Computed values

the O + Os system (two neutral atoms in free space) (lowest electronic state found, head-on collision, by centre-of-mass energy) was studied in scalar-relativistic r2SCAN (remark: not checked against measurements), where its closest-approach distance at 300 eV equals 0.679 angstrom, its closest-approach distance at 1000 eV equals 0.4826 angstrom and its closest-approach distance at 3000 eV equals 0.3279 angstrom.
Within scalar-relativistic r2SCAN, the P + Sr system (two neutral atoms in free space) (lowest electronic state found, head-on collision, by centre-of-mass energy) (remark: not checked against measurements) is found to have a closest-approach distance at 1 eV of 1.967 angstrom, a closest-approach distance at 3 eV of 1.837 angstrom, a closest-approach distance at 10 eV of 1.600 angstrom, a closest-approach distance at 30 eV of 1.332 angstrom, a closest-approach distance at 100 eV of 1.043 angstrom and a closest-approach distance at 300 eV of 0.766 angstrom.